Calculated properties

Within LAK on r2SCAN geometries, an O atom (bonded to 1 Ga and 2 Zn; 3.34 Å from the defect) at interstitial H (charge +1; as a hydroxyl; nearest metals Zn at 2.4 Å, Zn at 2.4 Å, In at 2.6 Å, Zn at 2.7 Å and In at 2.9 Å) in InGaZnO4 (amorphous, quench rate = 3 K/ps) (remark: such values missed their lab check; a learned potential made the glass) is found to have a ¹⁷O quadrupolar coupling constant C_Q of 4.68 MHz.
Within DFT (r2SCAN), an O atom (bonded to 3 In and 1 Ga; 3.94 Å from the defect) at interstitial H (charge -1; as a hydroxyl; nearest metals In at 2.7 Å, In at 2.7 Å, In at 3.0 Å, In at 3.3 Å and In at 3.5 Å) in amorphous In-Ga-Zn oxide (In:Ga:Zn = 3:1:1) (remark: such values missed their lab check; a learned potential made the glass; it may ionize in a larger cell; metals trap two of the electrons, and in HSE06 such forms are almost never as stable as charge +1) is found to have a ¹⁷O quadrupolar coupling constant C_Q of -1.70 MHz and an electric-field-gradient (EFG) asymmetry η of 0.65.
An O atom (neighbours Zn at 1.95 Å (which has 5 O), In at 2.04 Å (5 O), In at 2.12 Å (6 O); 2.78 Å from the defect) at an O vacancy (charge 0; the missing O was bonded to 4 In; nearest metals In at 2.2 Å, In at 2.2 Å, In at 2.4 Å, In at 2.4 Å and In at 3.1 Å) in a-InGaZnO (In:Ga:Zn = 4:2:3) was studied in LAK on r2SCAN geometries (remark: such values missed their lab check; a learned potential made the glass), where its ¹⁷O quadrupolar coupling constant C_Q equals 3.20 MHz and its electric-field-gradient (EFG) asymmetry η equals 0.68.
Within LAK on r2SCAN geometries, an O atom (of a hydroxyl; neighbours Ga at 1.89 Å (which has 4 O), Zn at 2.17 Å (5 O), In at 2.19 Å (5 O); H at 1.012 Å; 1.01 Å from the defect) at interstitial H (charge +1; as a hydroxyl; nearest metals Ga at 2.5 Å, In at 2.6 Å, In at 2.6 Å, Zn at 2.8 Å and In at 2.9 Å) in a-InGaZnO (In:Ga:Zn = 2:1:1) (remark: such values missed their lab check; a learned potential made the glass) is found to have a ¹⁷O quadrupolar coupling constant C_Q of -4.73 MHz and an electric-field-gradient (EFG) asymmetry η of 0.76.